Computed values

1. B1 Te1 [No. 164]: r²SCAN+rVV10 volume per atom 21.2 Å³ per atom
2. Ta5 W2 [No. 166]: vdW-DF2 calculated band gap Eg 0.00 eV
3. Mg2AgZnHg2 [C2/m]: PET-MAD-S 1.6 (machine-learned potential) volume per atom 19.8 Å³ per atom
4. HfZr5Ga3O3 [Cm]: GGA-PBEsol volume per atom 15.5 Å³ per atom